amorphous WO$_3$ with 4.1 OH/nm² (model of the native oxide on W), H2 adsorbed on a full inhibitor layer of butylphosphonic acid (bound by BuPO3H2 + OH* → PC4H10O3* + H2O; 1.4 per nm²), lateral cell area: 1.46 nm²; transition-state theory on optB88-vdW//r2SCAN+rVV10 (remark: r2SCAN+rVV10 missed its lab check on layers' densities and losses; one patch of a glass that a learned potential made); log10 of the rate constant of molecular desorption in s⁻¹ (150 °C) 12.9; log10 of the rate constant of molecular desorption in s⁻¹ (250 °C) 13.0; log10 of the rate constant of molecular desorption in s⁻¹ (350 °C) 13.0; log10 of the rate constant of molecular desorption in s⁻¹ (450 °C) 13.0
bare W(110), reaction [C6H5N]H* + Ta(NMe2)5 → [C6H5N]Ta(NMe2)4* + HNMe2 (Ta(NMe2)5 = pentakis(dimethylamido)tantalum) at a full inhibitor layer of aniline (bound by aniline → C6H6N* + ½ H2; 2.7 per nm²), 1.48 nm² cell; r2SCAN+rVV10; reacting H-N distance at the transition state (shorter of two) 1.26 Å; reacting H-N distance at the transition state (longer of two) 1.34 Å; reacting Ta-N distance at the transition state (shorter of two) 2.20 Å; reacting Ta-N distance at the transition state (longer of two) 2.35 Å
pristine Cu(111), tricarbonyl(trimethylenemethane)ruthenium adsorbed on a full inhibitor layer of butyl(dimethylamino)dimethylsilane (bound by SiMe2(nBu)(NMe2) → SiC8H20N* + ½ H2; 1.3 per nm²), lateral cell area: 1.48 nm²; transition-state theory on optB88-vdW//r2SCAN+rVV10 (remark: not checked against measurements; with estimated vibrations); Arrhenius activation energy of molecular desorption (250 °C) 0.73 eV; log10 of the rate constant of molecular desorption in s⁻¹ (150 °C) 8.9; log10 of the rate constant of molecular desorption in s⁻¹ (250 °C) 10.5; log10 of the rate constant of molecular desorption in s⁻¹ (350 °C) 11.6
amorphous HfO2 with 6.7 F per nm², reaction F* + HfCl4 → Cl* + HfFCl3, 1.19 nm² cell; r2SCAN+rVV10 (remark: this method missed its lab check on barriers; includes a rearrangement of the surface; one patch of a glass that a learned potential made; the saddle may be that of another motion; the slab has a lower form); activation barrier (from the adsorbed state) 0.81 eV
Co native oxide surface model: wurtzite CoO(0001), 5.7 OH/nm², all bridging, reaction HfCl4 → HfCl3* + Cl* at a full inhibitor layer of (dimethylamino)trimethylsilane (bound by SiMe3(NMe2) + H* → SiC3H9* + C2H7N; 2.8 per nm²), less one molecule per cell,, 1.40 nm² periodic slab, gas held at 10 Pa; transition-state theory on HSE06-D3(BJ)//r2SCAN+rVV10 (remark: not checked against measurements; the product can fall back, so it assumes a further step that takes 1 s; with estimated vibrations); log10 of the net rate per site in s⁻¹, ignoring competing reactions (150 °C) 2.4; log10 of the net rate per site in s⁻¹, ignoring competing reactions (250 °C) 2.2; log10 of the net rate per site in s⁻¹, ignoring competing reactions (350 °C) 2.0
a-Si$_3$N$_4$ with 4.3 NH$_2$/nm² and 4.3 NH/nm², tetrakis(dimethylamido)hafnium adsorbed on a full inhibitor layer of pinacolborane (bound by HBpin + H* → BC6H12O2* + H2; 1.7 per nm²), less one molecule per cell,, lateral cell area: 1.16 nm²; transition-state theory on r2SCAN+rVV10 (remark: not checked against measurements; crowded by its periodic images; one patch of a glass that a learned potential made; the slab has a lower form; with estimated vibrations); Arrhenius activation energy of molecular desorption (250 °C) 1.23 eV; log10 of the prefactor of molecular desorption in s⁻¹ (250 °C) 24.7; log10 of the rate constant of molecular desorption in s⁻¹ (150 °C) 10.1; log10 of the rate constant of molecular desorption in s⁻¹ (250 °C) 12.9
TiN(111) surface with a full O monolayer at bulk-continuation N sites, one in three O present as O-H, reaction Ru(acac)2(CO)2 → Ru(acac)2(CO)* + CO (Ru(acac)2(CO)2 = bis(acetylacetonato)dicarbonylruthenium), lateral cell area: 1.62 nm²; rev-vdW-DF2//r2SCAN+rVV10 (remark: not checked against measurements); reaction energy (from the separated reactants to the adsorbed products) -0.29 eV; reaction energy (from the separated reactants to the separated products) -0.04 eV; desorption energy of the gaseous product 0.25 eV
pristine Pt(111), H2O adsorbed on a full inhibitor layer of acetic acid (bound by AcOH → C2H3O2* + ½ H2; 7.2 per nm²), lateral cell area: 1.67 nm²; optB88-vdW//r2SCAN+rVV10 (remark: r2SCAN+rVV10 missed its lab check on layers' densities and losses; includes a rearrangement of the surface); molecular adsorption energy (negative if bound) -0.57 eV